{"compound": "β-Si3N4(0001) terminated with 6.0 Cl/nm² and 6.0 NH/nm²", "system": "reaction Mo(CO)6 → Mo(CO)5* + CO, 1.50 nm² surface unit cell, gas-phase pressure of 10 Pa", "method": "transition-state theory on r2SCAN+rVV10", "remark": "this method missed its lab check on sticking probabilities", "Arrhenius activation energy of the reaction from the adsorbed state (250 °C) [eV]": 1.55, "log10 of the prefactor of the reaction from the adsorbed state in s⁻¹ (250 °C)": 13.5, "log10 of the rate constant of the reaction from the adsorbed state in s⁻¹ (250 °C)": -1.5, "log10 of the reverse rate constant in s⁻¹ (250 °C)": 8.5, "log10 of the reaction probability per collision (250 °C)": -15.4}
{"compound": "amorphous mixed oxide of indium, gallium and zinc in the atomic proportions 1:2:1", "system": "O atom (bonded to 1 In, 1 Ga and 1 Zn at 1.92 to 2.05 Å), defect-free quenched configuration #3", "method": "LAK on r2SCAN geometries", "remark": "such values missed their lab check; a learned potential made the glass", "quadrupole coupling C_Q of ¹⁷O [MHz]": 3.75}
{"compound": "bixbyite indium(III) oxide", "system": "F_i-F_i associate, charge -1, spin 1/2, about C1 symmetry, nucleus: In with 6 O at 2.12 to 2.26 Å, 2.26 Å from the atom with the most spin", "method": "PBEsol on HSE06 geometries", "quadrupole coupling eQVzz/h of ¹¹⁵In [MHz]": 118, "net spin on the atom (in its Voronoi cell) [electrons]": -0.003}
{"compound": "clean TiN(100)", "system": "reaction [C5H7O2]* + Mo(PhEt)2 → [C5H7O2]Mo(PhEt)* + PhEt (Mo(PhEt)2 = bis(ethylbenzene)molybdenum) at a full inhibitor layer of acetylacetone (enol) (bound by Hacac → C5H7O2* + ½ H2; 3.4 per nm²), in-plane cell area 1.78 nm²", "method": "r2SCAN+rVV10", "remark": "not checked against measurements; a higher saddle may lie on the way; from a constrained structure, not a true saddle", "transition-state energy (relative to the separated reactants) [eV]": 3.62, "activation barrier (from the adsorbed state) [eV]": 4.30}
{"compound": "the reaction CH2CHCH* + O* → CH2CHC* + OH* on Rh(111)", "method": "RPBE//rev-vdW-DF2", "remark": "not checked against measurements", "reaction energy (each species adsorbed separately) [eV]": 0.13}
{"compound": "low quartz (silica)", "system": "Na_i-S_O associate, charge -1, atom: Na with 7 O at 2.29 to 2.96 Å, 1 S at 2.54 Å and 2 Si at 2.94 to 2.96 Å, part of the defect", "method": "HSE06 ΔSCF on r2SCAN geometries", "remark": "such values missed their lab check, which had only other elements", "core-level Na 1s binding-energy shift (relative to interstitial Na at charge +1) [eV]": -2.21}
{"compound": "gas-phase reaction Zr(MeCp)2Me(OMe) + HF → Zr(MeCp)MeF(OMe) + MeCpH", "method": "CCSD(T)//PBE0-D3(BJ)", "remark": "not checked against measurements; the barrier from the reactants' complex may be much higher", "activation enthalpy at 298 K (one step, from separated reactants) [kJ/mol]": 63.0}
{"compound": "YCu2Si2", "space_group": "I4/mmm, tetragonal", "system": "(110) single crystal, transport along [1-10], fully diffuse surface scattering (p = 0)", "method": "r2SCAN + a Boltzmann size-effect model", "remark": "not checked against measurements; its bulk resistivity comes from a calculation that missed its lab check", "square-wire resistivity at 295 K (5 nm wide) [μΩ cm]": 34.3, "square-wire resistivity at 295 K (10 nm wide) [μΩ cm]": 22.2, "square-wire resistivity at 295 K (20 nm wide) [μΩ cm]": 16.0}
{"compound": "electron-capture-induced dissociation of vapor-phase Ni(OAc) into OAc and Ni⁻", "method": "r2SCAN-D4//ωB97X-D3(BJ)", "remark": "not checked against measurements", "thermochemical threshold energy at 0 K [eV]": 2.72}
{"compound": "amorphous mixed oxide of indium, gallium and zinc in the atomic proportions 3:1:1", "system": "O atom (bonded to 4 In; 3.57 Å from the defect) at interstitial H (charge +1; as a hydroxyl; nearest metals In at 2.6 Å, In at 2.6 Å, In at 2.8 Å, In at 2.9 Å and In at 3.1 Å)", "method": "r²SCAN", "remark": "such values missed their lab check; a learned potential made the glass", "quadrupole coupling C_Q of ¹⁷O [MHz]": 2.52, "field-gradient asymmetry η": 0.39}
{"compound": "bcc Mo(110) surface with one Ta adatom per surface cell", "system": "slab supercell with a 112 Å² surface area per side", "method": "r2SCAN + Boltzmann transport", "remark": "this method missed its lab check", "diffuseness 1 - p of electron scattering (share of drift momentum lost, 0 if specular)": 0.429, "added resistivity times thickness per surface of a thick film (averaged over current directions) [μΩ cm nm]": 4.52, "added resistivity times thickness per surface of a thick film (current along [001]) [μΩ cm nm]": 5.38, "added resistivity times thickness per surface of a thick film (current along [1-10]) [μΩ cm nm]": 3.65, "diffuse-scattering cross-section per defect [Å²]": 36.2, "rise in resistivity times thickness over the clean surface's, scaled to one defect per nm² [μΩ cm nm]": 3.82}
{"compound": "ZnF2(110) facet", "system": "reaction Zn* + 2 F* + 2 Hacac(g) → Zn vacancy + Zn(acac)2(g) + 2 HF(g) at a top Zn atom (originally bonded to 5 F), 1.65 nm² slab cell", "method": "rev-vdW-DF2//r2SCAN+rVV10", "remark": "r2SCAN+rVV10 missed its lab check on which materials etch", "overall reaction energy per atom removed [eV]": 2.30}
{"compound": "elementary step NH2* + O* ⟶ NH* + OH* on Al-terminated γ-phase TiAl(110)", "method": "optB88-vdW//rev-vdW-DF2", "remark": "the same calculation in rev-vdW-DF2 missed its lab check; the saddle has no imaginary mode on a rigid slab; a lower minimum lies just before the saddle", "activation barrier from the separately adsorbed reactants [eV]": 1.04}
{"compound": "second intermediate in the aqueous oxidation of the Ga-As bond of Ga(OH)2(H2O)-AsH2 (a cluster model of GaAs) by HO2⁻", "system": "3 further explicit waters, etchant at 1 mol/L, multistep oxidation; at this point: with the bond whole and a new group other than water on the metal after the oxidant has split", "method": "ωB97M-V/SMD//B3LYP-D4", "Ga-As Wiberg bond order (bond to the leaving group)": 0.64, "intrinsic atomic orbital charge on the central Ga [e]": 1.10, "intrinsic atomic orbital charge on the leaving As [e]": 0.81}
{"compound": "amorphous InGaZnO4 generated with a cooling rate of 3 K/ps", "system": "In atom (with a share of the trapped electrons; neighbours O at 2.09, 2.09 and 2.15 Å; nearest metal Ga at 2.62 Å; 3.93 Å from the defect) at interstitial H (charge -1; as a hydroxyl; nearest metals Ga at 2.2 Å, In at 2.5 Å, Zn at 2.6 Å, Ga at 2.7 Å and Ga at 2.8 Å)", "method": "HSE06 ΔSCF on r2SCAN geometries", "remark": "not checked against measurements; a learned potential made the glass; it may ionize in a larger cell; metals trap two of the electrons, and in HSE06 such forms are almost never as stable as charge +1; includes a lasting rearrangement of the glass; without the cell's charged background, about 0.2 eV higher per unit of positive charge", "core-level In 3d binding-energy shift (relative to its element's mean in the defect-free film) [eV]": -0.78}
{"compound": "(Mo_WV_Se) pair in suspended monolayer 2H-WSe2", "method": "rev-vdW-DF2", "remark": "not checked against measurements", "binding energy (positive if they attract) (between neutral defects) [eV]": -0.04}
{"compound": "MoSi2(10-11) surface reaction CH3CH2C* → CH3CHC* + H* (hexagonal crystal structure, Si-terminated slab)", "method": "harmonic transition-state theory on r2SCAN+rVV10//rev-vdW-DF2", "remark": "the same calculation in rev-vdW-DF2 missed its lab check on barriers", "log10 of the forward rate constant in s⁻¹ (200 °C)": 9.8, "log10 of the forward rate constant in s⁻¹ (300 °C)": 10.3, "log10 of the forward rate constant in s⁻¹ (400 °C)": 10.6, "log10 of the backward rate constant in s⁻¹ (300 °C, per site at unit coverages)": 8.2}
{"compound": "superlattice built from repeated rutile TiO2/HfO2 (110) bilayers", "system": "fully relaxed P-1 cell, repeat of 2 + 1 cation layers", "method": "GGA-PBEsol", "remark": "not checked against measurements; the rutile cell can't hold a distortion that may lower it", "lowest zone-center optical phonon (36-atom cell, no LO-TO splitting) [cm-1]": 54, "highest zone-center optical phonon (36-atom cell, no LO-TO splitting) [cm-1]": 855}
{"compound": "the reaction CH2NH* → CH2N* + H* on Al-terminated Al3Ta(110)", "method": "RPBE//rev-vdW-DF2", "remark": "not checked against measurements", "reaction energy (each species adsorbed separately) [eV]": 0.28}
{"compound": "antiparallel bilayer HfSe2 with AbC AcB stacking", "system": "biaxial strain ε = +2%, site order: bottom to top, uppercase = anion", "method": "r2SCAN+rVV10", "remark": "not checked against measurements", "interlayer spacing between the facing atomic planes [Å]": 3.198, "electrostatic potential step (vacuum above minus below) [mV]": 46.5, "interlayer shear mode of rigid layers [cm-1]": 11.7, "interlayer breathing mode of rigid layers [cm-1]": 26.1, "mean electrostatic potential at the upper layer's atoms minus the lower's [mV]": 38.3, "electron transfer from the lower layer to the upper [×10¹² cm⁻²]": -1.06}
{"compound": "CH2C(CH2)C(CH)CH* → CH2C(CH2)CCH* + CH* on Ru/Si-terminated RuSi(110) with the CsCl structure", "method": "rev-vdW-DF2", "remark": "this method missed its lab check; the surface itself rearranges", "activation barrier from the adsorbed reactant [eV]": 1.17}
{"compound": "gas-phase dissociative electron attachment e⁻ + ZrEtCl → ZrCl⁻ + C2H5", "method": "CCSD(T)//ωB97X-D3(BJ)", "remark": "not checked against measurements; a ground state's spin is unsure", "thermochemical threshold energy at 0 K [eV]": 1.78}
{"compound": "bare Ru(0001)", "system": "tetrakis(dimethylamido)hafnium adsorbed on a full inhibitor layer of hexafluoroacetylacetone (enol) (bound by Hhfac → C5HO2F6* + ½ H2; 2.5 per nm²), less one molecule per cell,, 1.57 nm² cell, gas at 10 Pa", "method": "transition-state theory on r2SCAN+rVV10", "remark": "not checked against measurements; with estimated vibrations", "log10 of the equilibrium fractional coverage by the intact molecule, ignoring reactions (250 °C)": -2.1}
{"compound": "Cu2O(100) with 5.6 bridging OH/nm² (model of native copper oxide)", "system": "MoCl5 adsorbed on a full inhibitor layer of (dimethylamino)trimethylsilane (bound by SiMe3(NMe2) + H* → SiC3H9* + C2H7N; 2.8 per nm²), less one molecule per cell,, in-plane cell area 1.43 nm²", "method": "r2SCAN+rVV10", "shortest distance from the molecule's Cl to the surface's Cu [Å]": 2.52, "shortest distance from the molecule's Mo to the surface's O [Å]": 2.21, "height of the precursor's Mo above the undisturbed layer's top heavy atom [Å]": -1.0, "net Bader charge of the adsorbed molecule [e]": -1.00}
{"compound": "Si on the Hf sublattice at the 180° domain boundary on (010) in polar orthorhombic HfO2 (Pca2_1, No. 29)", "system": "with the tetragonal pattern reversed and the polar layers in register, which is locally Pbca, at +1% biaxial strain across the polar axis, charge 0, defect at (0, 0, 0) of the non-polar parent's cell, one defect per 53 Å² of wall", "method": "r2SCAN+rVV10", "shortest bond of Si (at its best place at the wall) [Å]": 1.73, "Bader charge of Si (at its best place at the wall) [e]": 3.29, "shortest bond of Si (in its preferred domain) [Å]": 1.72, "Bader charge of Si (in its preferred domain) [e]": 3.29}
{"compound": "beryllium selenide", "space_group": "F-43m, cubic", "system": "slip by 1/2[1-10] on the (110) plane", "method": "PBEsol on r2SCAN geometries", "remark": "not checked against measurements; the true top may lie between two points", "unstable stacking fault energy (also relaxed sideways) [mJ/m²]": 1232}
{"compound": "Ge(110) surface with each topmost Ge atom bonded to one H atom", "system": "etch step (*Ge)(*GeH)2GeF + HCl(g) → (*Ge)(*GeH)GeClF + *GeH2 (HCl breaking the Ge-Ge chain bond), A_cell = 1.36 nm²", "method": "rev-vdW-DF2//r2SCAN+rVV10", "remark": "not checked against measurements", "adsorption energy before reaction (negative if bound) [eV]": -0.32, "reaction energy (from the separated reactants to the product) [eV]": 0.36}
{"compound": "rutile-structured TiO2 with 1 lanthanum substituted for titanium and 1 interstitially incorporated hydrogen per 16 formula units", "system": "lowest-energy config. found, stress = 0, SG P1, ideal rutile axes, a ≤ b", "method": "GGA-PBEsol", "remark": "not checked against measurements; the rutile cell is partly reconstructed; the rutile cell can't hold a distortion that may lower it; undoped rutile TiO2 comes out much too soft; includes local shifts around the defects", "mean polar displacement of Ti along a [Å]": 0.009, "mean polar displacement of Ti along b [Å]": 0.025, "mean polar displacement of Ti along c [Å]": 0.047}
{"compound": "amorphous Al2O3 film surface with an areal OH density of 7.2/nm²", "system": "reaction Mo(MeCp)(CO)2(NO) → Mo(MeCp)(CO)(NO)* + CO (Mo(MeCp)(CO)2(NO) = dicarbonyl(methylcyclopentadienyl)(nitrosyl)molybdenum) at a full inhibitor layer of acetylacetone (enol) (bound by Hacac + OH* → C5H7O2* + H2O; 3.6 per nm²), in-plane cell area 1.11 nm²", "method": "optB88-vdW//r2SCAN+rVV10", "remark": "not checked against measurements; a surface atom is drawn up, over an unknown barrier; one patch of a glass that a learned potential made; the slab has a lower form", "reaction energy (from the separated reactants to the adsorbed products) [eV]": 0.98, "reaction energy (from the separated reactants to the separated products) [eV]": 1.18}
{"compound": "bare W(110)", "system": "tetrakis(dimethylamido)molybdenum adsorbed on a full inhibitor layer of acetic acid (bound by AcOH → C2H3O2* + ½ H2; 7.4 per nm²), less one molecule per cell,, 1.48 nm² cell", "method": "transition-state theory on optB88-vdW//r2SCAN+rVV10", "remark": "not checked against measurements; with estimated vibrations", "log10 of the rate constant of molecular desorption in s⁻¹ (150 °C)": 12.8}
{"compound": "gas-phase ion-pair dissociation e⁻ + CuCl(NH3) → Cu(NH3)⁺ + Cl⁻ + e⁻", "method": "CCSD(T)//ωB97X-D3(BJ)", "remark": "not checked against measurements", "thermochemical threshold energy at 0 K [eV]": 7.27}
{"compound": "third intermediate in the aqueous cleavage of the Si-O bond of Si(NHSiH3)2(OH)-OSiH3 (a cluster model of silicon oxynitride) by HF with H3O⁺", "system": "3 further explicit waters, etchant at 1 mol/L, its parts already together, associative path; at this point: adduct", "method": "B3LYP-D4/C-PCM", "Si-O distance (bond to the leaving group) [Å]": 1.710, "Si-F distance (new bond) [Å]": 1.701, "angle between the new bond and the bond to the leaving group [degrees]": 94}